crystal  symmetry  case  method  remark  formation energy E_f [eV]
SnTl2MgS4  I-42m  neutral Sn monovacancy (V(Sn)), 32-atom cell, from the pure elements  DFT-r2SCAN  doubtful: the cell's symmetry or starting geometry may have kept it from a lower structure  6.08
La4Pt3Cu  Pmm2  neutral Pt vacancy (site 1 of 3), 32-atom cell, from the pure elements  DFT-PBEsol  -  2.23
ordered Mg0.5Zn0.5RhGa  P-3m1  neutral Zn on the Mg site (Zn(Mg)), 36-atom cell, from the pure elements  MACE-MPA-0 (machine-learned potential)  -  0.61
ordered Hf0.625Ti0.375C  P1  neutral Ti monovacancy (V(Ti)) (site 1 of 3), 48-atom cell, from the pure elements  DFT-HSE06  doubtful: it includes the strain energy of another functional's geometry  10.65
ordered Rb0.5Li0.5Cl  P4/nmm  neutral interstitial Cl (Cl(i)), 32-atom cell, from the pure elements  DFT-PBEsol  -  1.05
SiP2O7  P21/c  neutral O monovacancy (V(O)) (site 3 of 4), 40-atom cell, from the pure elements  DFT-r2SCAN  -  4.73
Ca4Pd2N  I4/mmm  neutral N interstitial, 35-atom cell, from the pure elements  DFT-r2SCAN  -  -0.28
CuMgKS2  P2/c  neutral Mg monovacancy (V(Mg)), 40-atom cell, from the pure elements  r2SCAN+D3(BJ)  doubtful: it includes the strain energy of another functional's geometry  4.87
PdPtS4  P21/c  neutral Pt on the Pd site (Pt(Pd)), 24-atom cell, from the pure elements  rVV10  -  -0.07
CaI2  R-3m  neutral I vacancy, 36-atom cell, I-rich  r2SCAN+rVV10  -  4.13
ZnO  P3m1  neutral Zn monovacancy (V(Zn)) (site 1 of 6), 36-atom cell, O-rich  DFT-PBEsol  -  2.53
Al3In3P2As4  C222  neutral Al on the In site (Al(In)) (next to 2 As and 2 P), 24-atom cell, from the pure elements  DFT-PBEsol  -  -0.50
Rb2GeAs2  Ibam  neutral Rb monovacancy (V(Rb)), 30-atom cell, from the pure elements  r2SCAN+D3(BJ)  doubtful: it includes the strain energy of another functional's geometry  2.31
Ni3GeSi2  P21/m  neutral Ge monovacancy (V(Ge)), 24-atom cell, from the pure elements  r2SCAN+rVV10  -  1.03
Ru2CoAl3  P4/mmm  neutral Ru vacancy, 24-atom cell, from the pure elements  MS0  -  1.74
Sc4Sb3Se  Pmm2  neutral Sc on the Sb site (Sc(Sb)) (site 1 of 3), 32-atom cell, from the pure elements  DFT-r2SCAN  -  4.34
chalcopyrite ZnGeSb2  I-42d  neutral Zn monovacancy (V(Zn)), 32-atom cell, from the pure elements  DFT-PBEsol  -  1.05
Cd8S3Se3Te2  Pm  neutral Se vacancy (site 1 of 2), 32-atom cell, from the pure elements  vdW-DF2  doubtful: it includes the strain energy of another functional's geometry  1.44
Sr3PbTe4  Pmmm  neutral H interstitial, 32-atom cell, from the pure elements  r2SCAN+rVV10  doubtful: it includes the strain energy of another functional's geometry  1.70
ordered PbS0.5Se0.5  P4/nmm  neutral Se on the S site (Se(S)), 32-atom cell, from the pure elements  vdW-DF-cx  doubtful: it includes the strain energy of another functional's geometry  0.12
In2Mg4N  I41/amd  neutral In monovacancy (V(In)), 28-atom cell, from the pure elements  SevenNet-l3i5 (machine-learned potential)  -  0.55
Al3Ga2BN6  R3  neutral B monovacancy (V(B)), 48-atom cell, from the pure elements  DFT-PBEsol  -  8.13
AlInSc4N6  P2/m  neutral interstitial O atom (O(i)), 24-atom cell, from the pure elements  SevenNet-l3i5 (machine-learned potential)  -  0.47
InCuPt6  P4/mmm  neutral Pt on the In site (Pt(In)), 32-atom cell, from the pure elements  DFT (LDA)  doubtful: it includes the strain energy of another functional's geometry  1.44
RbLiSiF6  P312  neutral F vacancy, 27-atom cell, from the pure elements  DFT-HSE06  -  6.52
Cr2TiHf2N5  R-3m  neutral Cr-on-Ti antisite, 40-atom cell, from the pure elements  MACE-MPA-0 (machine-learned potential)  -  2.69
Pb4S2SeTe  Pm  neutral S-on-Se antisite, 32-atom cell, from the pure elements  SG4  doubtful: it includes the strain energy of another functional's geometry  0.16
TaW2MoSe8  P-6m2  neutral W vacancy, 36-atom cell, from the pure elements  DFT-HSE06  doubtful: it includes the strain energy of another functional's geometry  5.82
Mn2SrBaO5  P4/mmm  neutral O monovacancy (V(O)) (site 1 of 2), 36-atom cell, from the pure elements  DFT-r2SCAN  not the ground state  3.68
Ti5Ta2Pd  Fmm2  neutral O interstitial, 32-atom cell, from the pure elements  DFT (LDA)  doubtful: it includes the strain energy of another functional's geometry  -6.30
FeHf6Se2  P31m  neutral Se monovacancy (V(Se)), 27-atom cell, from the pure elements  SevenNet-l3i5 (machine-learned potential)  -  3.02
HfSrO3  R-3c  neutral Sr monovacancy (V(Sr)), 30-atom cell, from the pure elements  SevenNet-0 (machine-learned potential)  doubtful: the cell's symmetry or starting geometry may have kept it from a lower structure  8.38